Simulation summary

## orthorhombic molybdenum diphosphide [Cmc2_1], In-for-Mo substitution, site fraction 1/12
DFT (PBEsol) results
mean density of states in a window of roughly ±0.4 eV centred on E_F: 0.250 states/eV per atom

## monoclinic CuAsF5 [C2/c], 2D sheet, 1 monolayer
rVV10 results
remark: not the ground state; doubtful
average electron effective mass: 2.47 m₀

## hexagonal PdNiGe [P-62m]
DFT (PBEsol) results
remark: without LO-TO splitting
maximum zone-center phonon frequency (no LO-TO splitting): 286 cm-1

## UPt2Sn [P63/mmc]
DFT (PBEsol) results
mean density of states in a window of roughly ±0.4 eV centred on E_F: 1.635 states/eV per atom
spin polarisation near the Fermi level: 39.76 %
largest single-site spin moment (m_max): 1.157 μB